Crystal & System & Theory & Remark & Adsorbate-induced VL shift vs. the surface before adsorption [eV] \\
\hline
hydroxyl-covered m-HfO$_2$(-111) with terminal OH at 2.3/nm², bridging OH at 2.3/nm² and H$_2$O at 2.3/nm² & adsorbed atomic O, 0.76 nm⁻² coverage & r2SCAN on r2SCAN+rVV10 geometries & - & 0.04 \\
β-Si$_3$N$_4$(0001) slab terminated by 6.0 OH and 6.0 NH per square nanometer of surface & reacted Zr(NMe2)4 (turned into C8H25N4Zr (with H from the slab, on O)), 0.67 nm⁻² coverage & r2SCAN on r2SCAN+rVV10 geometries & the surface is metastable, as it has a lower form; other products may be lower & -1.01 \\
Ge(100)-(2×1), with one OH and one H on each dimer, and every OH on the same side of the row & adsorbed product of the step O-H* + SiH2(NEt2)2 → O-SiH2(NEt2)* + HNEt2, coverage 0.78 per nm² & r2SCAN on r2SCAN+rVV10 geometries & the product may have lower forms & -0.30 \\
Si0.5Ge0.5(100)-(2×1), with one H on each dimer atom & adsorbed product of the step Si-H* + AlMe2(OiPr) → Si-AlMe(OiPr)* + CH4, coverage 0.82 per nm² & r2SCAN on r2SCAN+rVV10 geometries & one random arrangement of the alloy; the product may have lower forms & -0.04 \\
α-cristobalite SiO2(101) with 4.9 single silanols per nm² & adsorbed product of the step O-InMe2* + NH3 → O-InMe(NH2)* + CH4 (earlier: InMe3 binds at O-H and loses Me as CH4), coverage 0.61 per nm² & r2SCAN on r2SCAN+rVV10 geometries & the product may have lower forms & -0.56 \\
hydroxylated wurtzite ZnO(0001) (5.6 bridging OH/nm²) & intact adsorbed SiH4, 0.92 nm⁻² coverage & r2SCAN on r2SCAN+rVV10 geometries & the slab has an unscreened polarization field; at best metastable, as a reacted form is lower; a bond of the surface opens & 1.00 \\